Simulation summary

With PET-OMat-S (machine-learned potential), we obtain for AlAsGa3N3 (space group P3m1) (+2.4% shear strain between [1-100] and [11-20]) a strain energy Es of 1.416 meV/atom and a τ_shear of 1.382 GPa.
With r2SCAN+D4, we obtain for AuPS2 (space group Cm) (+1.6% uniaxial strain along [001]) a strain energy Es of 0.833 meV/atom and a uniaxial tensile stress (negative in compression) of 0.827 GPa.
Calculations on In4AsPSb2 (space group I-4) (+1% uniaxial strain along [001]) with LDA yield a strain energy Es of 0.384 meV/atom and a uniaxial tensile stress (negative in compression) of 0.440 GPa.
With PBEsol, we obtain for NiPtAg2O4 (space group P2/m) (-1.5% uniaxial strain along [010]) a strain energy Es of 1.791 meV/atom and a uniaxial tensile stress (negative in compression) of -3.058 GPa.
With PBEsol, we obtain for CdHgSTe (space group Pmm2) (-0.8% biaxial strain in the (001) plane) a strain energy Es of 0.508 meV/atom and a mean in-plane stress σ∥ (positive = tensile) of -0.348 GPa.
Calculations on Cd4Hg2S4SeTe (space group P1) (+4.5% biaxial strain in the (001) plane) with LDA yield a strain energy Es of 28.40 meV/atom and a mean in-plane stress σ∥ (positive = tensile) of 3.809 GPa.
Calculations on GeSn (space group P3m1) (+1.5% biaxial strain in the (11-20) plane, other dimensions held) with r2SCAN yield a strain energy Es of 5.390 meV/atom and a mean in-plane stress σ∥ (positive = tensile) of 1.917 GPa.
Calculations on body-centered tetragonal OZn (+2.4% uniaxial strain along [001], other dimensions held) with PBEsol yield a strain energy Es of 3.961 meV/atom and a uniaxial tensile stress (negative in compression) of 5.456 GPa.
With EAM (force field), we obtain for TaW3 (space group Immm) (+2% biaxial strain in the (001) plane) a strain energy Es of 18.53 meV/atom and a mean in-plane stress σ∥ (positive = tensile) of 8.733 GPa.
With MACE-MPA-0 (machine-learned potential), we obtain for Co2PdSn4 (space group R-3m) (+1.5% biaxial strain in the (0001) plane) a strain energy Es of 3.833 meV/atom and a mean in-plane stress σ∥ (positive = tensile) of 2.093 GPa.
Calculations on MgCd5S6 (space group Cm) (-2.4% biaxial strain in the (010) plane) with BEEF-vdW yield a strain energy Es of 8.106 meV/atom and a mean in-plane stress σ∥ (positive = tensile) of -1.908 GPa.
With PET-OMat-S (machine-learned potential), we obtain for AgCu2PS4 (space group Pmn21) (+0.8% biaxial strain in the (001) plane) a strain energy Es of 0.931 meV/atom and a mean in-plane stress σ∥ (positive = tensile) of 0.967 GPa.
With optB88-vdW, we obtain for CdGaSbTe (space group R3m) (+1.5% biaxial strain in the (0001) plane) a strain energy Es of 3.562 meV/atom and a mean in-plane stress σ∥ (positive = tensile) of 1.016 GPa.
Calculations on GeSi (space group Imm2) (-2.4% biaxial strain in the (001) plane) with GFN1-xTB (tight binding) yield a strain energy Es of 10.80 meV/atom and a mean in-plane stress σ∥ (positive = tensile) of -2.962 GPa.
Calculations on CdHfN2 (space group R-3m) (+1.6% biaxial strain in the (0001) plane, other dimensions held) with r2SCAN+SOC yield a strain energy Es of 10.20 meV/atom and a mean in-plane stress σ∥ (positive = tensile) of 7.794 GPa.
Calculations on AlCdN3Si (space group P21) (-1.5% biaxial strain in the (100) plane) with PBEsol yield a strain energy Es of 5.792 meV/atom and a mean in-plane stress σ∥ (positive = tensile) of -5.481 GPa.
Calculations on Cd4Se5Sn (space group I-4) (+3% biaxial strain in the (001) plane) with PET-MAD-S 1.6 (machine-learned potential) yield a strain energy Es of 4.396 meV/atom and a mean in-plane stress σ∥ (positive = tensile) of 0.751 GPa.
With MACE-MPA-0 (machine-learned potential), we obtain for AuGaTi (space group F-43m) (-1.2% biaxial strain in the (001) plane) a strain energy Es of 1.058 meV/atom and a mean in-plane stress σ∥ (positive = tensile) of -0.716 GPa.
With PBEsol, we obtain for Pb5SrTe6 (space group C2/m) (+1.5% biaxial strain in the (010) plane) a strain energy Es of 3.715 meV/atom and a mean in-plane stress σ∥ (positive = tensile) of 1.140 GPa.
Calculations on PtRh2Ru (space group I-4m2) (+1.5% uniaxial strain along [001], other dimensions held) with PET-OMat-S (machine-learned potential) yield a strain energy Es of 3.811 meV/atom and a uniaxial tensile stress (negative in compression) of 5.589 GPa.
With r2SCAN, we obtain for NTa (space group I41md) (+2.4% biaxial strain in the (001) plane, other dimensions held) a strain energy Es of 34.16 meV/atom and a mean in-plane stress σ∥ (positive = tensile) of 20.05 GPa.
With PBEsol, we obtain for tetragonal O3PbTi (-2% uniaxial strain along [100]) a strain energy Es of 1.684 meV/atom and a uniaxial tensile stress (negative in compression) of -2.011 GPa.
With r2SCAN, we obtain for SrAg5 (space group P6/mmm) (+3% biaxial strain in the (11-20) plane) (remark: doubtful) a strain energy Es of 11.36 meV/atom.
Calculations on Bi2OS2 (space group P4/nmm) (-3% biaxial strain in the (110) plane) with rVV10 yield a strain energy Es of 20.55 meV/atom and a mean in-plane stress σ∥ (positive = tensile) of -5.177 GPa.
With LDA, we obtain for HfPtS6Zr (space group P3m1) (+2.25% biaxial strain in the (0001) plane, other dimensions held) a strain energy Es of 12.48 meV/atom and a mean in-plane stress σ∥ (positive = tensile) of 4.354 GPa.
Calculations on C4Si3Ti (space group Amm2) (+2% biaxial strain in the (001) plane) with GFN1-xTB (tight binding) yield a strain energy Es of 7.899 meV/atom and a mean in-plane stress σ∥ (positive = tensile) of 5.509 GPa.
With r2SCAN, we obtain for MgCN2 (space group R-3m) (+1% biaxial strain in the (11-20) plane, other dimensions held) a strain energy Es of 2.015 meV/atom and a mean in-plane stress σ∥ (positive = tensile) of 3.285 GPa.
Calculations on perovskite F3KZn (-1.5% biaxial strain in the (001) plane) with r2SCAN yield a strain energy Es of 3.663 meV/atom and a mean in-plane stress σ∥ (positive = tensile) of -2.765 GPa.
With CHGNet 0.3.0 (machine-learned potential), we obtain for zinc blende BP (-1% uniaxial strain along [110]) a strain energy Es of 0.206 meV/atom and a uniaxial tensile stress (negative in compression) of -0.606 GPa.
With PBEsol, we obtain for YSF (space group Pnma) (-1% biaxial strain in the (001) plane) a strain energy Es of 1.417 meV/atom and a mean in-plane stress σ∥ (positive = tensile) of -1.161 GPa.
Calculations on B4Cr (space group Immm) (+1.6% biaxial strain in the (001) plane) with PET-OMAD-S (machine-learned potential) yield a strain energy Es of 6.538 meV/atom and a mean in-plane stress σ∥ (positive = tensile) of 8.703 GPa.
Calculations on Cu3S3TaTe (space group R3m) (+2.25% shear strain between [0001] and [1-100]) with r2SCAN yield a strain energy Es of 1.158 meV/atom and a τ_shear of 0.747 GPa.